DFT-PBEsol predicts that monoclinic zirconia (P21/c, No. 14) ((010) biaxial strain, ε = -0.8%) has a longest distance from Zr to its first shell of neighbours of 2.242 Å and a strain normal to the (010) plane of 0.622 %.

DFT-r2SCAN gives ZrTaNb4N6 (C2/m, No. 12) ((100) biaxial strain, ε = +2%) a longest distance from Zr to its first shell of neighbours of 2.271 Å and a strain normal to the (100) plane of -1.948 %.

PBE+D3(BJ) predicts that BaZrTe6 (Amm2, No. 38) ((001) biaxial strain, ε = +1.5%) has a longest distance from Zr to its first shell of neighbours of 3.233 Å and a strain normal to the (001) plane of -0.731 %.

DFT (LDA) predicts that ZrTi3O8 (C2/m, No. 12) ((001) biaxial strain, ε = -1%) has a longest distance from Zr to its first shell of neighbours of 2.061 Å and a strain normal to the (001) plane of 1.267 %.

DFT-PBE gives Co4HfZrSi4 (Cmmm, No. 65) (+1.5% [010] uniaxial strain) a longest distance from Zr to its first shell of neighbours of 3.073 Å and a mean transverse strain of -0.409 %.

DFT-PBEsol gives ZrPtGe2 (Pmn21, No. 31) ((010) biaxial strain, ε = +3.6%) a longest distance from Zr to its first shell of neighbours of 3.100 Å and a strain normal to the (010) plane of -4.232 %.

DFT-r2SCAN predicts that zirconium titanate (Pmmm, No. 47) has a longest distance from Zr to its first shell of neighbours of 2.112 Å.

DFT-PBE gives Zr2TiNiSi4 (Pm) (-3% uniaxial strain along [010]) a longest distance from Zr to its first shell of neighbours of 3.514 Å and a mean transverse strain of 1.072 %.

DFT-PBEsol predicts that Zr2HfTiO8 (Immm, No. 71) ((001) biaxial strain, ε = -0.8%) has a longest distance from Zr to its first shell of neighbours of 2.108 Å and a strain normal to the (001) plane of 0.287 %.

PBE+D3(BJ) predicts that ZrTi2SnS8 (C2/m, No. 12) (+1.5% [100] uniaxial strain) has a longest distance from Zr to its first shell of neighbours of 2.568 Å and a mean transverse strain of -0.176 %.

DFT-PBE gives HfZrW3Ti3Si8 (Pmm2, No. 25) a longest distance from Zr to its first shell of neighbours of 3.136 Å.

DFT-PBEsol predicts that HfZrTi2O8 (C222, No. 21) (-1.6% [001] uniaxial strain) has a longest distance from Zr to its first shell of neighbours of 2.165 Å and a mean transverse strain of 0.678 %.

DFT-PBEsol gives HfZrNi2Al2 (Amm2, No. 38) ((001) biaxial strain, ε = +2%) a longest distance from Zr to its first shell of neighbours of 3.029 Å and a strain normal to the (001) plane of -1.793 %.

DFT-PBEsol gives ZrGe3Si2N8 (C2, No. 5) ((001) biaxial strain, ε = +1.5%) a longest distance from Zr to its first shell of neighbours of 2.052 Å and a strain normal to the (001) plane of -0.872 %.

DFT-PBEsol gives CaZrC4 (P-1) a longest distance from Zr to its first shell of neighbours of 2.538 Å.

DFT-PBEsol gives Zr3MoN4 (Cmmm, No. 65) (at p = 12 GPa) a longest distance from Zr to its first shell of neighbours of 2.216 Å and a change in volume of -3.797 %.